First-principles data

BaSn2Ge2 (I4/mmm) | PET-OMat-S (machine-learned potential) | volume: 29 Å³/atom
double perovskite Ba2ScSbO6, +1.5% biaxial strain in the (001) plane | N12 (remark: without LO-TO splitting) | highest-frequency Γ mode without LO–TO splitting: 738 1/cm
hexagonal BaSrAu4 (P6/mmm) | r²SCAN | formation energy from the elements: -0.8 eV per atom
tetragonal Mn2FeAl3 (P4/mmm), +4.5% shear strain between [001] and [110] | SevenNet-0 (machine-learned potential) (remark: without LO-TO splitting) | highest-frequency Γ mode without LO–TO splitting: 319 1/cm
orthorhombic Sr2CdSb2 (Cmc2_1), -0.5% uniaxial strain along [001] | AM05 | computed band gap: 0.6 eV
rhombohedral ScGaAl2N4 (R3m) | SOGGA (remark: without LO-TO splitting) | highest-frequency Γ mode without LO–TO splitting: 782 1/cm
tetragonal Mg2GeSiP4 (I-4) | r2SCAN+D3(BJ)-ATM | static dielectric constant ε_0: 10
rhombohedral Ba2CoAl (R3m) | BEEF-vdW | formation energy from the elements: 0.0 eV per atom